DFT results

Cu2O(100) with 5.6 bridging OH per nm² (a model of copper's native oxide) versus methylated amorphous SiO2 (a model of SiOCH), with 2.8 Si-CH3 and 1.4 OH per nm², initial uptake of bis(ethylcyclopentadienyl)ruthenium with no inhibitor, precursor at 10 Pa / transition-state theory on HSE06-D3(BJ)//r2SCAN+rVV10 (no better than guessing on published processes) (remark: r2SCAN+rVV10 missed its lab check on sticking probabilities; first steps on ideal surfaces, not a film's selectivity; one patch of a glass that a learned potential made; the limits are for a further step that takes 1 s or no time; the slab may have a lower form; this approach missed its lab check on selectivity; uptake on SiOCH may be too high; uptake on oxidised Cu may be too high) / lower-bound estimate of the decadic logarithm of the uptake-rate ratio of oxidised Cu to SiOCH at 150 °C: 10.4 / upper bound on log10(rox-Cu/r_SiOCH) at 150 °C: 22.8